Within r2SCAN+U, K3Li2Cu3Ti4O12 in C2/m is found to have a net magnetic moment μ of 0.00 Bohr magnetons per atom.
Within r2SCAN meta-GGA, the (0001) germanium selenide surface in P6$_{3}$mc is found to have a surface energy of 0.02 J m-2.